Simulation summary

MgO (Fm-3m), Mn on Mg's site, charge 0, spin 5/2, about Oh symmetry, nucleus: Mg with 6 O at 2.06 to 2.11 Å, 4.22 Å from the atom with the most spin, mean of 6 alike by DD-PBE0 on HSE06 geometries -> magnesium-25 quadrupole coupling constant eQV_zz/h -1.90 MHz, net spin within the atom's Voronoi cell 0.003 electrons
3C-carborundum (F-43m, cubic), substitutional magnesium on the silicon site, 3C polytype, charge 0, spin 1, about C3v symmetry, nucleus: Mg with 4 C at 2.04 to 2.14 Å, part of the defect, 2.13 Å from the atom with the most spin by HSE06 -> magnesium-25 quadrupole coupling constant eQV_zz/h -17.9 MHz, asymmetry parameter η 0.00, net spin within the atom's Voronoi cell 0.099 electrons, PAW-sphere s spin population of the atom -0.008 electrons, local p-channel spin population (PAW-sphere projection) 0.036 electrons, d-orbital spin population in the atom's PAW sphere 0.014 electrons
diamond (carbon), complex formed by a substitutional magnesium dopant and a substitutional oxygen dopant, charge +1, spin 3/2, about Cs symmetry, nucleus: Mg with 1 O at 1.72 Å and 10 C at 1.87 to 2.58 Å, part of the defect, 2.35 Å from the atom with the most spin by PBEsol on HSE06 geometries (remark: the ground state is unsure) -> magnesium-25 quadrupole coupling constant eQV_zz/h -21.4 MHz, net spin within the atom's Voronoi cell 0.133 electrons
monoclinic zirconium oxide (P2<sub>1</sub>/c, monoclinic), complex formed by substitutional carbon on the oxygen site and substitutional magnesium on the zirconium site, charge 0, spin 1, on the O site with 3 Zr at a mean 2.09 Å, about C1 symmetry, nucleus: Mg with 6 O at 2.00 to 2.34 Å and 1 C at 2.40 Å, part of the defect, 2.4 Å from the atom with the most spin by r²SCAN on HSE06 geometries (remark: the sign means little, as η is near 1) -> magnesium-25 quadrupole coupling constant eQV_zz/h -3.84 MHz